r²SCAN gives a sheet of TaVMoO8 (remark: doubtful) a nearest-neighbor distance averaged over V atoms of 1.563 Å.